Simulation summary

With DFT-PBE, we obtain for the tetragonal Hg2MgSeTe2(100) surface (space group I-4m2) (6.9 Å film) a mean distance to the nearest neighbour of 2.738 Å, a distance between the film's outermost nuclei of 5.185 Å and a shortest distance between two atoms of 2.674 Å.
With PBE+D3(BJ), we obtain for a sheet of As2Se3 (space group P21/c) (3 layers) a mean distance to the nearest neighbour of 2.430 Å, a height between the outermost atoms of 12.92 Å and a mean spacing of the layers of 4.874 Å.
Calculations on the InN(10-10) surface (6.2 Å film) with DFT-PBE yield a mean distance to the nearest neighbour of 2.092 Å, a distance between the film's outermost nuclei of 4.184 Å and a shortest distance between two atoms of 2.068 Å.
Calculations on the rhombohedral In2CS(11-20) surface (space group R3m) (5.7 Å film) with DFT-PBEsol yield a mean distance to the nearest neighbour of 2.232 Å, a distance between the film's outermost nuclei of 4.118 Å and a shortest distance between two atoms of 2.104 Å.
With DFT-PBEsol, we obtain for the hexagonal SiC(10-10) surface (space group P6_3/mmc) (12.4 Å film) a mean distance to the nearest neighbour of 2.001 Å, a distance between the film's outermost nuclei of 11.32 Å and a shortest distance between two atoms of 1.959 Å.
Calculations on the tetragonal TaNbC2(110) surface (space group P4/mmm) (6.7 Å film) with DFT-PBEsol yield a mean distance to the nearest neighbour of 2.149 Å, a distance between the film's outermost nuclei of 4.617 Å and a shortest distance between two atoms of 2.070 Å.
Calculations on the half-Heusler MnCoSb(110) surface (space group F-43m) (6.2 Å film) with DFT-PBE yield a mean distance to the nearest neighbour of 2.462 Å, a distance between the film's outermost nuclei of 4.334 Å and a shortest distance between two atoms of 2.360 Å.
Calculations on the rhombohedral ScAlO3(11-20) surface (space group R3c) (10.2 Å film) with DFT-PBE yield a mean distance to the nearest neighbour of 1.898 Å, a distance between the film's outermost nuclei of 9.294 Å and a shortest distance between two atoms of 1.809 Å.
With DFT-PBE, we obtain for the trigonal Hg2SeTe(11-20) surface (space group P3m1) (9.1 Å film) a mean distance to the nearest neighbour of 2.699 Å, a distance between the film's outermost nuclei of 7.589 Å and a shortest distance between two atoms of 2.638 Å.
Calculations on the tetragonal MgZnO2(110) surface (space group P4/mmm) (12.6 Å film) with DFT (LDA) yield a mean distance to the nearest neighbour of 2.090 Å, a distance between the film's outermost nuclei of 10.61 Å and a shortest distance between two atoms of 2.074 Å.
With DFT-r2SCAN, we obtain for the (100) surface of In2AlAs2Sb (space group Imm2) (6.5 Å film) a mean distance to the nearest neighbour of 2.590 Å, a distance between the film's outermost nuclei of 5.086 Å and a shortest distance between two atoms of 2.445 Å.
Calculations on the rhombohedral In4AlAs5(11-20) surface (space group R3m) (6.4 Å film) with DFT-PBEsol yield a mean distance to the nearest neighbour of 2.575 Å, a distance between the film's outermost nuclei of 4.853 Å and a shortest distance between two atoms of 2.430 Å.
With DFT-PBEsol, we obtain for the (010) surface of TiGeO4 (space group Cmmm) (9.6 Å film) a mean distance to the nearest neighbour of 1.881 Å, a distance between the film's outermost nuclei of 8.923 Å and a shortest distance between two atoms of 1.812 Å.
Calculations on the orthorhombic TaW2Mo(010) surface (space group Cmm2) (9.0 Å film) with DFT-PBEsol yield a mean distance to the nearest neighbour of 2.702 Å, a distance between the film's outermost nuclei of 6.906 Å and a shortest distance between two atoms of 2.673 Å.
With DFT-PBEsol, we obtain for the phenacite-type Ge3N4(0001) surface (4.6 Å film) a mean distance to the nearest neighbour of 1.804 Å, a distance between the film's outermost nuclei of 3.887 Å and a shortest distance between two atoms of 1.750 Å.
Calculations on the monoclinic InGa3As3Sb(010) surface (space group Cm) (4.2 Å film) with DFT-PBEsol yield a mean distance to the nearest neighbour of 2.457 Å, a distance between the film's outermost nuclei of 3.209 Å and a shortest distance between two atoms of 2.399 Å.